DFT results

r2SCAN gives Ca2ZrRuO6 [P21/c] a local magnetic moment on Ru of 1.16 Bohr magnetons.
r2SCAN gives Ca3Mg2Pd4 [C2/m] a number of 4d electrons per palladium atom in filled states of 9.7 and a centroid of the occupied Pd 4d PDOS (E$_F$ = 0) of -2.96 eV.
r2SCAN predicts that Na$_2$CdSi$_2$S$_6$ [Cc, #9] has an electron effective mass m$_n$* (density of states) of 0.51 m_e, a conduction-band effective DOS at room temperature of 9e+18 cm^-3, an energy offset of the second conduction band from the first of 0.07 eV, a valence-band hole effective mass of 2.6 m_e, a valence band DOS mass of 2.7 m_e and a N$_v$ at room temperature of 1.1e+20 cm^-3.
r²SCAN+rVV10 gives La$_5$RuTe$_2$ [Pbam, #55] a N(E$_F$) of 0.66 per eV per atom.